Calculated properties

SnPbSeTe [Pm] by PBEsol → ⟨d⟩ from the Pb site to its 4 NNs 3.102 Å
monoclinic PbSn2Si [P2_1/m] by r2SCAN → ⟨d⟩ from the Pb site to its 4 NNs 2.840 Å